[r²SCAN+rVV10] Cs2Ag2Cu2TaVTe8 (P1): bulk modulus B = 20 GPa